Calculated properties

| compound | symmetry | theory | volume [Å³ per atom] |
|---|---|---|---|
| Mo16N21 | P-62m | DFT (r2SCAN) | 10 |